crystal, space group, case, functional, remark, result
Au3Cu, -, "(111) film, about 9 Å thick, with Ni for the outermost Au", GGA-PBEsol, -, total magnetic moment per atom 0.23 Bohr magnetons per atom
Sr2S3, I4_1md, -, GGA-PBEsol, -, volume 24.1 Å³ per atom
TiSnSe4, Pmn21, "sheet, 1 layer", optB88-vdW, -, theoretical Eg 0.00 eV
LiBeAs, P4/nmm, "(100) face, 11.2 Å film", MACE-MPA-0 (machine-learned potential), -, γ_surf 0.63 J/m^2
alpha-Li3BN2, -, "point defect Ge_B, 1 in 4", GGA-PBEsol, doubtful, cell spin magnetic moment 0.216 μB; highest spin magnetic moment among all atomic sites 0.052 μB
Ga3P2As, Cm, "neutral Ga-on-As antisite (site 1 of 2), 36-atom cell, from the pure elements", GGA-PBE, -, defect formation energy 2.16 eV
AuNiSn, -, "(001) film, about 12 Å thick, with In for the outermost Sn", r2SCAN+rVV10, doubtful, density of electronic states g(E) within roughly 0.2 eV on either side of the Fermi level 0.661 states/eV per atom
Y2Sc4AlInN8, Fmmm, -, LDA, -, directional harmonic mean hole mass ⟨1/mh*⟩⁻¹ 0.415 mₑ; mixing enthalpy with respect to Pmmm YSc2AlN4 and Pmmm YSc2InN4 -0.318 meV/atom
Ga4TeSe2S, P3m1, -, HSE06, -, theoretical maximum bandgap in the neighbourhood of the Fermi energy 1.342 eV; theoretical energy of the lowest unoccupied state relative to the highest occupied state 1.342 eV
Ti2CN, R-3m, -, GGA-PBEsol, -, density of electronic states g(E) within roughly 0.4 eV on either side of the Fermi level 0.309 states/eV per atom
Ge5SSe2Te2, Cm, -, LDA, doubtful: it includes the strain energy of another functional's geometry, formation energy -0.17 eV atom⁻¹
ordered GaTe0.5Se0.5, P3m1, "sheet, 2 layers", HSE06@PBE, doubtful, CBM depth below vacuum 3.59 eV
CaCu2O2, I41/amd, -, r²SCAN, -, formation energy -1.56 eV atom⁻¹
Ni5PtSi3, Amm2, -, AM05, doubtful: it relaxed to a cell whose proportions differ from the given one's by over 8%, volume 11.3 Å³ per atom
Na5Cd2As3, I4/mmm, "neutral point defect Na_i, 30-atom cell", GGA-PBEsol, -, density of electronic states g(E) within roughly 0.4 eV on either side of the Fermi level 0.136 states/eV per atom
hexagonal ReB2, P6_3/mmc, "point defect Cr_Re, 1 in 8", r²SCAN, -, density of electronic states g(E) within roughly 0.4 eV on either side of the Fermi level 0.249 states/eV per atom